{"formula": "tetragonal ZnCu4Sr2Ge3", "sg": "P-4m2", "xc": "r2SCAN", "DOS(EF) [per eV per atom]": 0.44}
{"formula": "tetragonal Al8Fe4Np", "sg": "I4/mmm", "xc": "r2SCAN", "R at λ = 450 nm [%]": 51, "R at λ = 550 nm [%]": 53, "R at λ = 633 nm [%]": 55, "R at λ = 650 nm [%]": 55}